Calculated properties

Task: estimate the DFT-r2SCAN result for a V<sub>N</sub>-Al<sub>Si</sub> pair in sinoite (disilicon dinitride oxide) (charge 0, atom: O with 1 Si at 1.61 Å and 1 Al at 1.67 Å, 1.7 Å from the defect).
Answer: ground-state q<sub>Bader</sub>(O) -1.63 e and Bader charge difference Δq of O (defective minus pristine crystal) 0.01 e

Task: estimate the HISS result for regular Al-O bonding site near the all-amorphous interface of Al<sub>2</sub>O<sub>3</sub> on InGaZnO<sub>4</sub> (0.1 Å into the amorphous InGaZnO4 from interface 1, total charge 0, reaction: Al-O + H2 → Al-H + H-O) (remark: one path at one site in one model; the bonds that change differ from those named; a doubtful saddle; no saddle lies above both ends; not checked against measurements).
Answer: relative energy of the transition state (zero: separated neutral site and H<sub>2</sub> gas molecule) 2.26 eV

Task: estimate the scalar-relativistic MP2 result for a pair of neutral Sn and Ba atoms in vacuum (lowest-energy state found, zero impact parameter, as a function of c.m. collision energy) (remark: not checked against measurements).
Answer: minimum internuclear distance at a collision energy of 1000 eV 0.744 angstrom and minimum internuclear distance at a collision energy of 3000 eV 0.535 angstrom

Task: estimate the ωB97M(2)//PBE0-D3(BJ) result for the gas-phase reaction V(NtBu)(OtBu)3 → V(NtBu)(OH)(OtBu)2 + Me2C=CH2 (remark: not checked against measurements).
Answer: reaction enthalpy at 298 K 81.9 kJ mol⁻¹

Task: estimate the PBE0-D3(BJ)//ωB97X-D3(BJ) result for the gas-phase dissociative ionization e⁻ + CF3C≡CH → CF2CCH + F⁺ + 2 e⁻ (parent molecule: 3,3,3-trifluoropropyne).
Answer: reaction threshold energy from thermochemistry at 0 K 22.14 eV

Task: estimate the RPBE//rev-vdW-DF2 result for *CH<sub>3</sub>CH<sub>2</sub>CH<sub>3</sub> → *CH<sub>3</sub>CH<sub>2</sub>CH<sub>2</sub> + *H on Mo<sub>3</sub>Si(110) (Si-terminated) (remark: the barrier may be too low, as DFT didn't follow the whole path).
Answer: transition-state energy referenced to the vapour-phase reactant 1.56 eV

Task: estimate the RPBE//r²SCAN+rVV10 result for the reaction BCl3(g) → BCl2* + Cl* (dissociative adsorption; the two halves go to neighbouring atoms of two dimers in one row) at whichever two nearby dimer atoms give the lowest path (bare Si and bare Si) on clean Si(001)-(2×1) surface (in-plane supercell area 2.36 nm²) (remark: not checked against measurements; a state with two lone dangling bonds may have a lower, spin-polarized form).
Answer: E(product) − E(separated reactants) -1.21 eV

Task: estimate the PBEsol on r²SCAN geometries result for Mg on Ru's site at the coherent twin boundary on (10-11) in Ru in P63/mmc (remark: not checked against measurements).
Answer: segregation energy at the smaller site in the fault plane (negative = bound) -0.166 eV and segregation energy at the lowest-energy site near the fault (negative = bound) -0.206 eV

Q: What does HSE06 on r²SCAN geometries give for a Zn atom (bonded to 5 O; 2.63 Å from the defect) at interstitial H (charge -1; as a hydroxyl; nearest metals Zn at 2.4 Å, Zn at 2.5 Å, Zn at 2.5 Å, Zn at 2.5 Å and Zn at 2.6 Å) in amorphous In-Zn oxide (In:Zn = 1:5) (remark: such values missed their lab check; a learned potential made the glass; it may ionize in a larger cell; metals trap two of the electrons, and in HSE06 such forms are almost never as stable as charge +1)?
A: The ⁶⁷Zn quadrupolar coupling constant C_Q is 13.9 MHz.

Q: What does rev-vdW-DF2 give for CCCC(ads) → CCC(ads) + C(ads) on Mo(110)?
A: The breaking C–C bond length in the transition state is 1.93 angstrom, the imaginary frequency of the transition state (magnitude, rigid slab) is 426 cm^-1, the net charge on the adsorbate at the saddle point (Bader partitioning) is -2.66 e and the ZPVE correction to the forward barrier height is -0.06 eV.

Q: What does HSE06 on r²SCAN geometries give for a Zn atom (bonded to 4 O and 1 H; to 4 O without the defect; 1.79 Å from the defect) at interstitial H (charge -1; as H on metal; nearest metals Zn at 1.6 Å, Zn at 1.8 Å, In at 2.7 Å, Zn at 3.2 Å and Zn at 3.6 Å) in amorphous InGaZnO4 (cooled at 270 K/ps) (remark: such values missed their lab check; a learned potential made the glass; the structure isn't a minimum in HSE06; usually not the lowest form at this charge)?
A: The ⁶⁷Zn quadrupolar coupling constant C_Q is 17.9 MHz.

Task: estimate the transition-state theory on rev-vdW-DF2//r²SCAN+rVV10 result for the reaction O-H* + Hf(NMe2)4 → O-Hf(NMe2)3* + HNMe2 (Hf(NMe2)4 = tetrakis(dimethylamido)hafnium) at a full inhibitor layer of trimethoxy(phenyl)silane (bound by SiPh(OMe)3 + H* → SiC8H11O2* + CH4O; 2.1 per nm²), less one molecule per cell, on a-SiO<sub>2</sub> with a surface OH coverage of 4.1 per nm² (1.45 nm² periodic slab, gas held at 10 Pa) (remark: not checked against measurements; one patch of a glass that a learned potential made; the reference layer relaxed to a lower form; the slab has a lower form; with estimated vibrations).
Answer: E<sub>A</sub> (Arrhenius) for volatile product desorption at 250 °C 0.48 eV and log10 k in s⁻¹ for the product desorption step at 250 °C 11.3

Task: estimate the r²SCAN-D4//ωB97X-D3(BJ) result for dissociative ionization of gaseous CrOF<sub>4</sub> into CrOF<sub>3</sub> + F⁺ + 2 e⁻ by electron impact (remark: not checked against measurements; the double hybrid and the other functionals disagree).
Answer: reaction threshold energy from thermochemistry at 0 K 19.92 eV

Task: estimate the RPBE//rev-vdW-DF2 result for BBB adsorbed on Al/Ni-terminated NiAl(110) (remark: the same calculation in rev-vdW-DF2 missed its lab check).
Answer: E<sub>form</sub> using BH<sub>3</sub> gas and H<sub>2</sub> gas as references -0.61 eV

Task: estimate the DFT (LDA) result for monoclinic P21/c-phase HfO<sub>2</sub> containing Zr on 75% of the cation sites, with the dopants filling one cation plane and then the adjacent one, normal to the polar phase's c axis (no applied stress or strain, modeled with a Zr<sub>24</sub>Hf<sub>8</sub>O<sub>64</sub> cell) (remark: not checked against measurements).
Answer: relative energy (polar Pca2_1 phase = 0) -41.7 meV per formula unit

Q: What does RPBE give for pseudomorphic Nb on Re(0001) (remark: the same calculation in r2SCAN+rVV10 missed its lab check on wetting)?
A: The layer 1 addition energy per atom, relative to the equilibrium bulk metal (negative: wets) is 0.10 eV, the change in surface energy on adding the first monolayer, relative to the bulk metal is 0.24 J m-2, the per-atom atomization energy of the first adsorbed monolayer, to free atoms and the bare substrate is 6.28 eV and the energy per film atom to move the first monolayer from on top of the substrate to just below its top layer is 0.33 eV.